Formula & Symmetry & System & measured & Functional & Remark & Result \\
\hline
hydrogenated amorphous silicon nitride (a-SiN:H, 20 at.% H, Si$_{44}$N$_{62}$H$_{26}$ supercell) & - & reaction Si-H + HF → Si-F + H2 of one molecule with one Si-H bond, at one 1.49 Å bond picked for a low product, with the attacked Si bonded to 1 H and 3 N, and the leaving H to 1 Si, with the molecule beside it, before it reacts & - & r2SCAN+rVV10 & the glass is a bond-switching model & Bader charge of the attacked Si 3.00 e; Bader charge of the leaving H -0.67 e; Bader charge of the molecule's F -0.82 e; Bader charge of the transferred H 0.72 e \\
α-germanium & - & F interstitial defect (F$_{\mathrm{i}}$) & - & HSE06 hybrid DFT & an unsure finite-size correction; a charge may not be stable; a lower state may be missing; spin-orbit coupling matters here, and is left out; this method missed its lab check & transition level above valence band (+1/-1) 0.10 eV; transition level below conduction band (+1/-1) 0.66 eV \\
zinc-blende aluminum arsenide & F-43m, cubic & Ge on the As site (Ge$_{\mathrm{As}}$), N$_{defect}$ = 1e20 cm^-3, charge state -1, free-carrier scattering omitted & - & PBEsol (partly with r2SCAN force constants) + T-matrix and Boltzmann transport & the same calculation in r2SCAN missed its lab check on dopants that give free carriers; the defect's scattering is probably a little low; the change in the bonds probably reaches beyond the atoms calculated & reduction of the lattice thermal conductivity at 300 K 15 %; added thermal resistivity at 300 K 2.4 m K/kW \\
ZrO2 & P42/nmc & C on Zr's site & - & r2SCAN meta-GGA & - & distance from the C atom to its nearest neighbour, O (charge -4) 1.42 Å; displacement of the C atom from the lattice site (charge -4) 2.16 Å \\
first reaction intermediate formed when the HF$_2$⁻ ion cleaves the Ga-N bond of Ga(OH)$_2$(H$_2$O)-NHGa(OH)$_2$(H$_2$O) (a model cluster for GaN) in aqueous solution & - & 3 further explicit waters, etchant at 1 mol/L, a path on which the metal first binds the new group; at this point: with the bond whole and a new group other than water on the metal & - & B3LYP-D4/C-PCM & - & Ga-N distance (bond to the leaving group) 1.961 Å; Ga-F distance (new bond) 1.846 Å; angle between the new bond and the bond to the leaving group 107 degrees \\
adlayer of cod on Al-terminated θ-CuAl2(001) & - & 1.46 nm² cell, cod: 1,5-cyclooctadiene & - & optB88-vdW//rev-vdW-DF2 & not checked against measurements; a forced packing, past saturation & mean adsorption energy per adsorbate (negative if bound) (3.4 per nm²) -1.17 eV; mean adsorption energy per adsorbate (negative if bound) (5.5 per nm²) 1.97 eV \\
Si(OSiH$_3$)$_3$-SiH$_3$(aq) & - & bond at the dash intact, prior to any attack & - & B3LYP-D4/C-PCM & - & Si-Si distance (bond to the leaving group) 2.328 Å \\
gas-phase dissociation Ta(NtBu)H2⁻ → Ta(NtBu)H⁻ + H & - & - & - & ωB97M-V//ωB97X-D3(BJ) & not checked against measurements; a ground state's spin is unsure & dissociation energy at 0 K 3.12 eV \\
one added water molecule (whole or as two hydroxyls) in amorphous In-Ga-Zn oxide (In:Ga:Zn = 10:1:1) & - & at a site beside a void where it rests at charge 0 as two hydroxyls, with O bonded to In at 2.18 Å, In at 2.29 Å, In at 2.45 Å, and O bonded to Zn at 2.07 Å, In at 2.29 Å, In at 2.44 Å & - & HISS & a learned potential made the glass; not checked against measurements, and a related check on crystals missed; one site in one model; includes a lasting rearrangement of the glass & energy as two hydroxyls less that as the whole molecule -0.81 eV \\
ZrO$_2$:Ge (Pca2₁, Ge on 6.25% of cation sites) & - & (001) thin film, in-plane biaxial strain +1%, one Zr$_{30}$Ge$_2$O$_{64}$ quasirandom supercell, homogeneous ferroelectric switching along the Pbcm path in which O²⁻ penetrates the cation planes & - & r2SCAN meta-GGA & the same calculation in r2SCAN+rVV10 missed its lab check; real films switch at far lower fields & intrinsic coercive field from the path's steepest slope (forward) 19.4 MV/cm; intrinsic coercive field from the path's steepest slope (backward) 19.5 MV/cm \\
CrB-type calcium monosilicide & Cmcm, orthorhombic & - & - & RPBE + Boltzmann transport & the same calculation in r2SCAN missed its lab check & phonon-limited resistivity at 295 K (along a) 39.6 μΩ cm; phonon-limited resistivity at 295 K (along b) 63.3 μΩ cm; phonon-limited resistivity at 295 K (along c) 23.6 μΩ cm; phonon-limited resistivity at 295 K (averaged over directions) 36.0 μΩ cm \\
SiO$_2$ glass & - & one Ne atom, bottleneck geometry for a single cell: centre to nearest atom of the empty glass 2.05 Å, ring composition 7 Si and 7 O, shortest guest–glass separation Ne···O 2.49 Å & - & PBE0-D3(BJ) on r2SCAN+rVV10 geometries & not checked against measurements; a learned potential made the glass & barrier to permeation (highest point of the easiest path through the glass, relative to the free gas) 0.39 eV; barrier to diffusion (highest point of the easiest path through the glass, relative to the lowest site) 0.48 eV \\
hydroxylated monoclinic HfO2(001), with 7.6 bridging OH per nm² & - & reaction O-H* + GaMe3 → O-GaMe2* + CH4 (first ligand exchange), in-plane supercell area of 1.06 nm² & - & r2SCAN+rVV10 & - & H-C distance at the transition state (a bond that the reaction forms) 1.34 Å; Ga-O distance at the transition state (a bond that the reaction forms) 1.95 Å; O-H distance at the transition state (a bond that the reaction breaks) 1.30 Å; Ga-C distance at the transition state (a bond that the reaction breaks) 2.23 Å; lower bound on the transition state's imaginary frequency 1044 cm-1 \\
pair of neutral N and Zr atoms in vacuum & - & lowest electronic state found, unrestricted calculation & - & scalar-relativistic r2SCAN & - & net number of unpaired spins (0.15 Å apart) 1; net number of unpaired spins (0.2 Å apart) 1; net number of unpaired spins (0.25 Å apart) 3; net number of unpaired spins (0.3 Å apart) 3; net number of unpaired spins (0.35 Å apart) 3; net number of unpaired spins (0.4 Å apart) 3 \\
amorphous In-Ga-Zn oxide (In:Ga:Zn = 3:1:2) & - & In atom (bonded to 5 O; 3.30 Å from the defect) at interstitial H (charge +1; as a hydroxyl; nearest metals Zn at 2.3 Å, Ga at 2.4 Å, Zn at 2.7 Å, In at 2.8 Å and Ga at 2.9 Å) & - & r2SCAN meta-GGA & not checked against measurements; a learned potential made the glass; without the cell's charged background, about 0.2 eV higher per unit of positive charge; with the core hole its sign may differ & initial-state In 1s binding-energy shift (relative to its element's mean in the defect-free film) 0.59 eV; initial-state In 1s binding-energy shift (relative to the same atom without the defect) 0.35 eV \\
aqueous-phase scission of the silicon–germanium bond in Si(GeH$_3$)$_2$(OH)-GeH$_3$ (a molecular model for SiGe) by the OH⁻ ion & - & plus 3 explicit H2O, etchant conc. 1 M, proceeding associatively & - & PBE0-D3(BJ)/SMD//B3LYP-D4 & this method missed its lab check; ωB97M-V's barriers for Ge and SiGe are far above those from measured etch rates & Gibbs energy barrier at 25 °C (largest rise from the reactants or any minimum reached first) 65.6 kJ/mol; log10 of the Eyring rate per bond in s⁻¹ (25 °C, 1 mol/L of etchant) 1.3 \\
first intermediate in the aqueous cleavage of the Al-O bond of Al(OH)2(H2O)-OSi(OH)3 (a cluster model of a silicate of Al) by oxalic acid & - & 3 further explicit waters, etchant at 1 mol/L, a path on which the metal first binds the new group; at this point: with the bond whole and a new group other than water on the metal & - & ωB97M-V/SMD//B3LYP-D4 & - & Al-O Wiberg bond order (bond to the leaving group) 0.53; intrinsic atomic orbital charge on the central Al 1.46 e; intrinsic atomic orbital charge on the leaving O -1.06 e \\
Pca2₁ Hf$_{0.5}$Zr$_{0.5}$O$_2$ with Gd on 12.5% and Ta on 12.5% of the cation sites & - & unstressed, disorder represented by a single Hf$_{12}$Zr$_{12}$Gd$_4$Ta$_4$O$_{64}$ quasirandom cell & - & HSE06 hybrid DFT & not checked against measurements & lattice constant a 5.285 Å; lattice constant b 5.078 Å; lattice constant c 5.107 Å \\
surface reaction NH* + O* → OH* + N* on the Al-terminated Al$_3$Ti(110) surface & - & - & - & optB88-vdW//rev-vdW-DF2 & the same calculation in rev-vdW-DF2 missed its lab check; the top lies below the separated reactants or products & activation barrier from the separately adsorbed reactants 1.14 eV \\
Mo3Ir & Pm-3n & - & a = 4.97 Å (A15) & RPBE & the lattice has imaginary phonons at 295 K in one or more functionals & lattice constant a 5.0112 Å \\
surface V_Ru on Ru$_2$Al$_3$(110) (Os$_2$Al$_3$ prototype, Al/Ru termination) & - & ideal bulk-truncated surface & - & RPBE & not checked against measurements; this ideal face wouldn't be stable in equilibrium; uses lower magnetic states in which it wasn't relaxed & effective formation energy (against the bulk, stoichiometric crystal at 300 °C) 0.48 eV \\
low-density a-InGaZnO$_4$ (ρ = 5.53 g/cm³) & - & Ga atom (bonded to 5 O; 3.25 Å from the defect) at interstitial H (charge -1; as H on metal; nearest metals Zn at 1.6 Å, Zn at 2.0 Å, Zn at 2.6 Å, Ga at 3.1 Å and Ga at 3.2 Å) & - & LAK on r2SCAN geometries & such values missed their lab check; a learned potential made the glass; usually not the lowest form at this charge & quadrupole coupling C_Q of ⁷¹Ga -14.5 MHz \\
aqueous cleavage of the Si-O bond of Si(CH3)3-OSiH3 (a cluster model of a low-k organosilicate) by H2O2 (keeping its O-O bond) & - & plus 3 explicit H2O, etchant conc. 1 M, proceeding associatively & - & ωB97M-V/SMD//B3LYP-D4 & this method missed its lab check; in ωB97M-V/SMD it lies below a neighboring minimum, so is no barrier from that side & Gibbs energy of the first transition state relative to the separated reactants (Si-O forms and 2 H transfers, 25 °C) 135.8 kJ/mol; Gibbs energy of the second transition state relative to the separated reactants (Si-O breaks and 2 H transfers, 25 °C) 133.7 kJ/mol \\
gaseous MoCpBr2 & - & name: dibromo(cyclopentadienyl)molybdenum & - & B2GP-PLYP-D3(BJ)//ωB97X-D3(BJ) & the doublet is spin-contaminated, so the true gap may differ much & electronic energy of the doublet relative to the quartet 0.28 eV \\